DFT results

Y segregant at the Σ3 (112)[11̄0] STGB in bcc Mo, substituting on the most open Mo site, one solute atom per 0.73 nm² | r²SCAN (remark: this method missed its lab check) | segregation energy from a substitutional site in bulk Mo (negative if bound) -0.21 eV